Crystal & Space group & Theory & Formation energy [eV per atom] \\
\hline
lanthanum yttriate (LaYO₃) & R3̄, No. 148 & HSE06 & -3.6 \\